Simulation summary

Crystal, Symmetry, System, Method, Electron band mass [m0]
Au2Cs4AsP, "Amm2, #38", -2.4% [100] uniaxial strain, TASK, 0.42